DFT results

Q: What does r2SCAN+rVV10 shifted to the HSE06 gap give for TlAgTeO3 (Iba2)?
A: The real part of the refractive index for E ∥ a at 589 nm is 2.40, the refractive index nb at 589 nm is 2.44 and the nc(589 nm) is 2.46.

Q: What does r2SCAN shifted to the HSE06 gap give for trigonal HgTlLiF6 (#163)?
A: The refractive index for 589 nm light polarised normal to the c axis is 1.68 and the nc(589 nm) is 1.65.

Task: estimate the r2SCAN+rVV10 shifted to the HSE06 gap result for orthorhombic C18H12ClCu2N4O2 (#40).
Answer: real part of the refractive index for E ∥ a at 589 nm 2.12, refractive index nb at 589 nm 1.69 and nc(589 nm) 2.17

Task: estimate the r2SCAN+rVV10 shifted to the HSE06 gap result for Cs4AuICl2 (I4/mmm).
Answer: refractive index for 589 nm light polarised normal to the c axis 1.82 and nc(589 nm) 1.81

Q: What does r2SCAN shifted to the HSE06 gap give for K3Np(PO4)2 (P21/m)?
A: The refractive index nb at 589 nm is 1.66, the n(589 nm) at 37° from c is 1.66 and the refractive index n at 37° from [100] (λ = 589 nm) is 1.67.

Q: What does r2SCAN+rVV10 shifted to the HSE06 gap give for Cs2GeI2Cl4 (I4/mmm)?
A: The refractive index for 589 nm light polarised normal to the c axis is 2.15 and the nc(589 nm) is 2.44.

Q: What does r2SCAN+rVV10 shifted to the HSE06 gap give for trigonal NbLiNaBr6 (#163)?
A: The refractive index for 589 nm light polarised normal to the c axis is 1.97 and the nc(589 nm) is 2.02.

Q: What does r2SCAN+U shifted to the HSE06 gap give for triclinic VCaF6 (#2)?
A: The refractive index for 589 nm light polarised at an angle of 60° to the b-axis is 1.51, the refractive index n at 27° from [100] (λ = 589 nm) is 1.52 and the n(589 nm) at 41° from c is 1.53.

Task: estimate the r2SCAN+rVV10 shifted to the HSE06 gap result for CsPbSbBr6 (P312).
Answer: refractive index for 589 nm light polarised normal to the c axis 2.14 and nc(589 nm) 2.12

Q: What does r2SCAN+rVV10 shifted to the HSE06 gap give for orthorhombic ClO2NbF6 (#59)?
A: The real part of the refractive index for E ∥ a at 589 nm is 1.72, the refractive index nb at 589 nm is 1.79 and the nc(589 nm) is 1.62.

Task: estimate the r2SCAN+rVV10 shifted to the HSE06 gap result for rhombohedral PuCsTe2 (#166).
Answer: refractive index for 589 nm light polarised normal to the c axis 2.96 and nc(589 nm) 2.40

Task: estimate the r2SCAN shifted to the HSE06 gap result for monoclinic Au2Cs4O (#12).
Answer: refractive index n at 18° from [100] (λ = 589 nm) 2.23, refractive index nb at 589 nm 2.26 and n(589 nm) at 43° from c 2.35

Q: What does r2SCAN+rVV10 shifted to the HSE06 gap give for monoclinic In2Na2SeS3 (#5)?
A: The refractive index n at 18° from [100] (λ = 589 nm) is 2.21, the refractive index nb at 589 nm is 2.28 and the n(589 nm) at 16° from c is 2.28.

Task: estimate the r2SCAN+rVV10 shifted to the HSE06 gap result for monoclinic C10H11Cl2NO2 (#7).
Answer: refractive index nb at 589 nm 1.68, refractive index along c* at a wavelength of 589 nm 1.85 and real part of the refractive index for E ∥ a at 589 nm 1.90

Task: estimate the r2SCAN+U shifted to the HSE06 gap result for piemontite (Ca2MnAl2Si3O13H).
Answer: n(589 nm) at 9° from c 1.72, refractive index nb at 589 nm 1.72 and n(589 nm) nearly ⊥ bc 1.79

Task: estimate the r2SCAN+rVV10 shifted to the HSE06 gap result for monoclinic Sc2YTl3Te6 (#12).
Answer: index of refraction at 589 nm almost perpendicular to the ab-plane 3.80, refractive index nb at 589 nm 3.84 and refractive index n at 7° from [100] (λ = 589 nm) 3.84